First-principles data

Calculations on B-type Y2O3 with r2SCAN yield an electron band mass of 1.30 mₑ.
With r2SCAN+rVV10 shifted to the HSE06 gap, we obtain for PdReCl6 (palladium rhenium chloride) (C2/m) a computed offset of the absorption onset above the band gap of 0.23 eV, a lowest photon energy with direct absorption coefficient α_dir ≥ 10 μm⁻¹ of 2.01 eV, a direct-transition absorption coefficient α(589 nm) of 13 per μm and an ideal solar cell efficiency η (thickness L = 0.5 μm, direct absorption) of 19.1 %.
Calculations on CrRhAs2 (chromium rhodium arsenide) (Pmn21) with r2SCAN yield a D(EF) of 0.38 per eV per atom.
Calculations on the Ti-Cr-Fe-Al compound TiCrFeAl (F-43m) with r2SCAN yield a number of 3d electrons per titanium atom in filled states of 3.0, an occupied Ti 3d band center relative to the valence band maximum of -1.88 eV, a number of 3d electrons per chromium atom in filled states of 5.1, an occupied Cr 3d band center relative to the valence band maximum of -2.34 eV, a number of 3d electrons per iron atom in filled states of 7.0 and an occupied Fe 3d band center relative to the valence band maximum of -1.49 eV.